* SrCaAuAl (010) (space group Amm2), thickness t = 6.5 Å: DFT (r2SCAN) (remark: doubtful) density of states N(E) averaged over approximately E_F ± 0.2 eV 0.900 states/eV per atom
* chalcopyrite CdSiAs2 (space group I-42d), Mo substituting for Cd, 1 in 8: DFT (r2SCAN) cell length a 5.859 Å, cell parameter along the c axis 11.08 Å, average bond length at the dopant site (4 nearest neighbors) 2.471 Å, lattice volume change on a per-atom basis -0.929 %
* ScGe (space group Pnma): optB88-vdW density of states N(E) averaged over approximately E_F ± 0.4 eV 0.525 states/eV per atom
* MnGeO₃ (001) (space group C2/c), thickness t = 5.2 Å: DFT (r2SCAN) (remark: not the ground state) conduction band minimum below the vacuum level 3.60 eV
* TaIr₃ (0001) (space group R3̄m), thickness t = 11.1 Å: hybrid DFT (HSE06) (remark: doubtful: it includes the strain energy of another functional's geometry) surface energy 3.03 J m-2
* CaV2O5 (space group Pmmn), Sc substituting for V, 1 in 8: DSH M_tot per cell 0.000 Bohr magnetons, max. atomic spin moment m_s 0.824 Bohr magnetons
* Y₄Cu₂ZnGa (space group R3̄m), neutral V_Y defect (next to 4 Cu, 3 Ga and 1 Zn), 32-atom host supercell, chemical potentials taken from the elemental phases: hybrid DFT (HSE06) (remark: doubtful: it includes the strain energy of another functional's geometry) formation energy 2.38 eV
* GaS (space group R3̄m), Ir_Ga defect, 1 out of 14: DFT (LDA) M_tot per cell 2 Bohr magnetons, max. atomic spin moment m_s 0.863 Bohr magnetons
* Y₃IrPd₂Al₃ (space group P6̄2m): DFT (r2SCAN) volume 19.7 Å^3/atom
* Sn₃SiO₈ (space group Immm), neutral Oᵢ defect, 36-atom simulation cell: hybrid DFT (HSE06) calculated largest energy gap near the Fermi level 3.509 eV, calculated HOMO-LUMO gap 3.509 eV
* YAuSi (space group P6̄m2): rev-vdW-DF2 density of states N(E) averaged over approximately E_F ± 0.4 eV 0.551 states/eV per atom
* SrNi₂Ga₂ (space group Cmme), Co_Ni defect (5-fold site), 1 out of 12: PET-OMat-S (machine-learned potential) substitutional energy 0.57 eV
* Ga3AlP2As2 (space group Pm): hybrid DFT (HSE06) calculated largest energy gap near the Fermi level 2.096 eV, calculated HOMO-LUMO gap 2.096 eV
* Na₃InCl₆ (space group R3̄), neutral Naᵢ defect, 30-atom simulation cell: DD-RSH-CAM calculated largest energy gap near the Fermi level 3.605 eV, calculated HOMO-LUMO gap 2.573 eV, M_tot per cell 1 Bohr magnetons, max. atomic spin moment m_s 0.509 Bohr magnetons
* Ag₃AsS₄ (space group I4̄2m), Bi_S defect, 1 out of 32: DFT (PBEsol) substitutional energy 1.16 eV
* LaHBr₂ (space group P6₃/mmc), freestanding sheet, thickness 1 layer: HSE06+D3 thickness between the outermost atoms 3.887 Å, cell length a 4.097 Å
* Mg₂Ni₃B (space group R3̄m), Au_Ni defect, 1 out of 12: hybrid DFT (HSE06) density of states N(E) averaged over approximately E_F ± 0.4 eV 0.287 states/eV per atom
* Ni₈InSn₂ (space group Immm), neutral In_Sn defect, 33-atom simulation cell: hybrid DFT (HSE06) density of states N(E) averaged over approximately E_F ± 0.4 eV 0.550 states/eV per atom
* TaNb₉ (101) (space group P4/mmm), thickness t = 12.8 Å: r2SCAN+D3(BJ) density of states N(E) averaged over approximately E_F ± 0.2 eV 1.075 states/eV per atom
* Mg₂Pb₂Se₃Te (010) (space group P1), thickness t = 8.3 Å: hybrid DFT (HSE06) surface energy 0.27 J m-2
* Fe₃Co₂Ni₅ (space group P3m1), Cu_Ni defect (site 5 of 5), 5% Cu doping: DFT (r2SCAN) density of states N(E) averaged over approximately E_F ± 0.4 eV 0.922 states/eV per atom, spin polarization near E_F -72.00 %, M_tot per cell 60.91 Bohr magnetons, max. atomic spin moment m_s 2.783 Bohr magnetons
* In₈Al (100) (space group I4/mmm), thickness t = 10.1 Å: DFT (LDA) (remark: doubtful: it includes the strain energy of another functional's geometry) surface energy 0.53 J m-2
* LaIr₂Al₃ (110) (space group Cmcm), thickness t = 12.3 Å: hybrid DFT (HSE06) workfunction 3.23 eV
* AuCrTe₂ (112̄0) (space group R3̄m), thickness t = 9.9 Å: hybrid DFT (HSE06) (remark: doubtful: this k-mesh is coarse for a metal) workfunction 5.49 eV